First-principles data

With r²SCAN, we obtain for tetragonal Hf5FeCo4 (P4/mmm) a bulk modulus of 152 GPa.

With r²SCAN, we obtain for W3NiIr4 (I4/mmm) a computed energy band gap of 0.00 eV.

Calculations on tetragonal Rb2ZrBr2Cl4 (I4/mmm) with r²SCAN+rVV10 yield a nearest-neighbour Zr–Cl distance of 2.46 Å, a nearest-neighbour Zr–Br distance of 2.63 Å and a nearest-neighbour Rb–Br distance of 3.61 Å.

With r²SCAN+rVV10, we obtain for tetragonal Ag5Te3 (I4/mcm) a density of states at the Fermi level with spin-orbit coupling of 0.18 per eV per atom.